{"compound": "loss of H⁻ from gaseous SiH(NSi2H6)⁻ to give Si(NSi2H6)", "method": "ωB97M-V//ωB97X-D3(BJ)", "remark": "not checked against measurements", "reaction energy for dissociation at 0 K [eV]": 3.20}
{"compound": "gas-phase I atom loss from TeI⁺ to form Te⁺", "method": "ωB97M-V//ωB97X-D3(BJ)", "remark": "not checked against measurements", "reaction energy for dissociation at 0 K [eV]": 2.21}
{"compound": "TeS + S⁺ dissociation channel of the isolated, rearranged TeS2⁺ ion", "method": "ωB97M-V//ωB97X-D3(BJ)", "remark": "not checked against measurements", "reaction energy for dissociation at 0 K [eV]": 4.67}
{"compound": "gas-phase dissociation LiCp⁺ → Li + Cp⁺", "method": "ωB97M-V//ωB97X-D3(BJ)", "remark": "not checked against measurements", "reaction energy for dissociation at 0 K [eV]": 4.42}
{"compound": "breakup of free W(CO)5(N2)⁺ into the CO⁺ fragment ion and its neutral partner W(CO)4(N2)", "method": "ωB97M-V//ωB97X-D3(BJ)", "remark": "not checked against measurements; far from the other functionals", "reaction energy for dissociation at 0 K [eV]": 8.25}
{"compound": "dissociation of Zn(CF3)⁺ into Zn and CF3⁺ in the gas phase", "method": "ωB97M-V//ωB97X-D3(BJ)", "remark": "not checked against measurements", "reaction energy for dissociation at 0 K [eV]": 1.45}
{"compound": "loss of Cl⁻ from gaseous TiCl(OH)⁻ to give Ti(OH)", "method": "ωB97M-V//ωB97X-D3(BJ)", "remark": "not checked against measurements; a ground state's spin is unsure", "reaction energy for dissociation at 0 K [eV]": 2.53}
{"compound": "loss of Cl⁻ from gaseous AsCl3⁻ to give AsCl2", "method": "ωB97M-V//ωB97X-D3(BJ)", "remark": "not checked against measurements", "reaction energy for dissociation at 0 K [eV]": 1.33}
{"compound": "gas-phase fragmentation of the rearranged RuH2(PF3)3⁺ cation to RuH(PF3)3⁺ and atomic hydrogen", "method": "ωB97M-V//ωB97X-D3(BJ)", "remark": "not checked against measurements", "reaction energy for dissociation at 0 K [eV]": 2.29}
{"compound": "the gas-phase dissociation C2F3Cl⁻ → CFClCF⁻ + F", "system": "parent molecule: chlorotrifluoroethylene", "method": "ωB97M-V//ωB97X-D3(BJ)", "remark": "not checked against measurements", "reaction energy for dissociation at 0 K [eV]": 3.12}
{"compound": "gas-phase dissociation Hf(MeCp)2Me(OMe)⁺ → Hf(MeCp)2Me⁺ + OCH3", "method": "ωB97M-V//ωB97X-D3(BJ)", "remark": "not checked against measurements", "reaction energy for dissociation at 0 K [eV]": 2.51}
{"compound": "gas-phase dissociation GaMeI⁻ → GaI + CH3⁻", "method": "ωB97M-V//ωB97X-D3(BJ)", "remark": "not checked against measurements", "reaction energy for dissociation at 0 K [eV]": 2.99}
{"compound": "loss of F⁻ from gaseous CFCl⁻ to give CCl", "method": "ωB97M-V//ωB97X-D3(BJ)", "remark": "not checked against measurements", "reaction energy for dissociation at 0 K [eV]": 2.68}
{"compound": "AlCl(AsH3)⁻(g) → Al(AsH3)⁻(g) + Cl(g)", "method": "ωB97M-V//ωB97X-D3(BJ)", "remark": "not checked against measurements", "reaction energy for dissociation at 0 K [eV]": 4.89}
{"compound": "SiH2⁻ + OH dissociation channel of gas-phase SiH2(OH)⁻", "method": "ωB97M-V//ωB97X-D3(BJ)", "remark": "not checked against measurements", "reaction energy for dissociation at 0 K [eV]": 4.39}
{"compound": "elimination of a neutral Cl atom from gaseous C2H5Cl⁻ (a loosely bound anionic complex) to form C2H5⁻", "system": "parent molecule: chloroethane", "method": "ωB97M-V//ωB97X-D3(BJ)", "remark": "not checked against measurements", "reaction energy for dissociation at 0 K [eV]": 4.02}
{"compound": "gas-phase dissociation Ru(acac)2(CO)⁻ → Ru(acac)(CO) + acac⁻", "system": "acac: acetylacetonato", "method": "ωB97M-V//ωB97X-D3(BJ)", "remark": "not checked against measurements", "reaction energy for dissociation at 0 K [eV]": 2.06}
{"compound": "gas-phase dissociation SiCpF3⁻ → SiCpF2⁻ (rearranged) + F", "method": "ωB97M-V//ωB97X-D3(BJ)", "remark": "not checked against measurements; the ion is at best metastable", "reaction energy for dissociation at 0 K [eV]": 4.30}
{"compound": "the gas-phase dissociation Nb(NtBu)H2⁺ (rearranged) → NbH2 + NtBu⁺ (rearranged)", "method": "ωB97M-V//ωB97X-D3(BJ)", "remark": "not checked against measurements; unsure, as CCSD(T) disagrees; a ground state's spin is unsure", "reaction energy for dissociation at 0 K [eV]": 4.66}
{"compound": "the gas-phase dissociation Si(SiMe3)Cl2⁻ → SiCl2 + SiMe3⁻", "method": "ωB97M-V//ωB97X-D3(BJ)", "remark": "not checked against measurements", "reaction energy for dissociation at 0 K [eV]": 3.01}
{"compound": "gas-phase dissociation ZnEt(NiPr2)⁺ → Zn(NiPr2) + C2H5⁺", "method": "ωB97M-V//ωB97X-D3(BJ)", "remark": "not checked against measurements", "reaction energy for dissociation at 0 K [eV]": 4.03}
{"compound": "the gas-phase dissociation CuEt⁺ → Cu⁺ + C2H5", "method": "ωB97M-V//ωB97X-D3(BJ)", "remark": "not checked against measurements", "reaction energy for dissociation at 0 K [eV]": 1.87}
{"compound": "SiCl3CH2SiCl2 + Cl⁺ dissociation channel of isolated CH2(SiCl3)2⁺", "system": "parent molecule: bis(trichlorosilyl)methane", "method": "ωB97M-V//ωB97X-D3(BJ)", "remark": "not checked against measurements", "reaction energy for dissociation at 0 K [eV]": 7.24}
{"compound": "gas-phase dissociation SiMe2(NHMe)⁺ → SiMe2⁺ + NHMe", "method": "ωB97M-V//ωB97X-D3(BJ)", "remark": "not checked against measurements", "reaction energy for dissociation at 0 K [eV]": 5.38}